With HSE06 ΔSCF on r2SCAN+rVV10 geometries, we obtain for a surface O atom (bonded to Si, and to Si of the adsorbate; 0.1 Å above the adsorbate-free surface's top heavy atom) beside the adsorbed product of the step O-SiH(NMe2)2* → O-SiH(NMeCH2)* + HNMe2 (earlier: SiH(NMe2)3 binds at O-H and loses NMe2 as HNMe2) on (101) face of alpha-cristobalite SiO2 carrying 4.9 hydroxyls per square nanometre as single silanols (adsorption density 0.61 nm⁻²) (remark: its lab check passed, but had no case like this; the product may have lower forms) an O 1s BE (vs. E_vac of the adsorbate-free surface, one-point calibration to experiment) of 538.21 eV and an O 1s core-level shift with respect to the substrate line of 0.26 eV.

Calculations on a surface O atom (bonded to 3 Al; accepting an H bond from O; 2.9 Å below the adsorbate-free surface's top heavy atom) beside intact adsorbed AlMe3 on amorphous Al2O3 with 7.2 OH groups/nm² (adsorption density 0.90 nm⁻²) with PBEsol ΔSCF on r2SCAN+rVV10 geometries (remark: its lab check passed, but had no case like this; one small patch, and a learned potential made the glass; the surface is metastable, as it has a lower form; at best metastable, as a reacted form is lower; a bond of the surface opens) yield an O 1s BE (vs. E_vac of the adsorbate-free surface, one-point calibration to experiment) of 536.04 eV and an O 1s core-level shift with respect to the substrate line of 0.00 eV.